Compound, Case, Theory, Remark, Result
am-SiO2 with a surface OH concentration of 4.1 per nm², "surface O atom (bonded to H and Si, and to B of the adsorbate; donating an H bond to O; 0.1 Å below the adsorbate-free surface's top heavy atom) beside intact adsorbed BH3, surface coverage 0.69 nm⁻²", r2SCAN+rVV10, "one small patch, and a learned potential made the glass; the surface is metastable, as it has a lower form; at best metastable, as a reacted form is lower", bond length O-H 1.01 Å; bond length O-Si 1.64 Å; bond length O-B (to the adsorbate) 1.65 Å; hydrogen-bond length from H to its acceptor (donated to O) 1.51 Å
am-Al2O3 with a surface OH concentration of 7.2 per nm², "surface O atom (bonded to H and Al, and to Al of the adsorbate; level with the adsorbate-free surface's top heavy atom) beside intact adsorbed AlMe2(OiPr), surface coverage 0.90 nm⁻²", r2SCAN+rVV10, "one small patch, and a learned potential made the glass; the surface is metastable, as it has a lower form; a bond of the surface opens", bond length O-H 0.96 Å; bond length O-Al 1.80 Å; bond length O-Al (to the adsorbate) 1.90 Å
hydroxylated m-HfO2(-111) slab with 2.3 singly coordinated and 2.3 bridge-bonded OH groups per nm² of surface, "surface O atom (bonded to H and Hf, and to Hf of the adsorbate; 0.3 Å above the adsorbate-free surface's top heavy atom) beside the adsorbed product of the step O-HfI3* + H2O → O-HfI2(OH)* + HI (earlier: HfI4 binds at O-H and loses I as HI), surface coverage 0.76 nm⁻²", r2SCAN+rVV10, the product may have lower forms, bond length O-H 0.96 Å; bond length O-Hf 2.23 Å; bond length O-Hf (to the adsorbate) 2.09 Å
amorphous InGaZnO4 with 6.9 OH per nm², "surface O atom (bonded to H, and to Zr of the adsorbate; accepting an H bond from O, donating an H bond to O; 1.5 Å below the adsorbate-free surface's top heavy atom) beside the adsorbed product of the step O-Zr(NEtMe)3* + H2O → O-Zr(NEtMe)2(OH)* + HNEtMe (earlier: Zr(NEtMe)4 binds at O-H and loses NEtMe as HNEtMe), coverage 0.86 per nm²", r2SCAN+rVV10, "one small patch, and a learned potential made the glass; the surface is metastable, as it has a lower form; the product may have lower forms", bond length O-H 0.98 Å; bond length O-Zr (to the adsorbate) 2.03 Å; hydrogen-bond length from H to its acceptor (donated to O) 1.92 Å; hydrogen-bond length from H to its acceptor (accepted from O) 2.20 Å